Simulation summary

When the reaction O-H* + WF6 → O-WF5* + HF (first ligand exchange) on OH/H-terminated Ge(100)-(2×1), one of each per dimer, with all OH groups on the same side of the dimer row (1.28 nm² surface cell) is calculated with HSE06-D3(BJ)//r2SCAN+rVV10 (remark: r2SCAN+rVV10 missed its lab check on barriers), the forward reaction barrier from the adsorbed state is 0.81 eV, the energy of the transition state above the separated reactants is 0.00 eV, the backward barrier from the adsorbed products is 1.40 eV and the overall activation energy, largest rise from any state to a later one, with desorption included is 0.81 eV.

When the reaction RuCpEt(CO)2 → RuC9H10O2* (in which the surface's Si-N bond parts; RuCpEt(CO)2 = dicarbonyl(cyclopentadienyl)(ethyl)ruthenium) on amorphous Si₃N₄ film surface with NH₂ and NH site densities of 4.3 and 4.3 nm⁻², respectively (1.16 nm² supercell) is calculated with rev-vdW-DF2//r2SCAN+rVV10 (remark: r2SCAN+rVV10 missed its lab check on barriers; its edge-sharing tetrahedra may be unusually reactive; one patch of a glass that a learned potential made; the slab has a lower form), the transition-state energy relative to the adsorbed state is 1.09 eV and the saddle-point energy relative to the isolated reactants is 0.39 eV.

We ran rev-vdW-DF2//r2SCAN+rVV10 on the reaction OH* + EtOH → OEt* + H2O (EtOH = ethanol) on native oxide of molybdenum, modeled as amorphous MoO₃ with 4.1 OH per nm² (1.46 nm² supercell) (remark: r2SCAN+rVV10 missed its lab check on barriers; one patch of a glass that a learned potential made) and found that its transition-state energy relative to the adsorbed state is 0.93 eV and its saddle-point energy relative to the isolated reactants is -0.17 eV.

We ran r2SCAN+rVV10 on the etch step F2(g) → F (on a further Si) + F (on its neighbour Ge and a further Si), with the surface's Ge-Si parted (the first reaction of F2 near the Si-Ge back bond of (*Ge)(*Si)SiF2; once the site has reacted with 1 F2; Ge in place of one of the site's Si neighbours) on silicon (100)-(2×1) with a single fluorine on each dimer atom (1.18 nm² surface cell) (remark: this method missed its lab check on barriers; another bond may react more easily; the saddle may be that of another motion) and found that its intrinsic barrier from the adsorbed state is 0.02 eV, its ΔE_TS (relative to the separated reactants) is -0.15 eV, its E_b,rev is 5.61 eV and its overall activation energy, taken as the largest climb from any state to a later one is 0.02 eV.